| Formula | Symmetry | Case | Theory | Result |
|---|---|---|---|---|
| WS2 | P63/mmc | ε_biax = +1.5% in the (0001) plane | PET-MAD-S 1.6+D3(BJ) (machine-learned potential) | energy difference ΔE with respect to the unstrained lattice 8.325 meV per atom; average in-plane normal stress (+ tensile, − compressive) 4.883 GPa |
| InAl3O6 | R3 | -2% biaxial strain in the (0001) plane | DFT (PBEsol) | strain along the (0001) plane normal 1.294 % |
| Sn6CuAu5 | P-3m1 | ε_biax = +0.8% in the (0001) plane | DFT (PBEsol) | V/N 22 Å^3/atom |
| Hg5S3Se2 | R3m | - | r2SCAN meta-GGA | ΔEf -0.2 eV atom⁻¹ |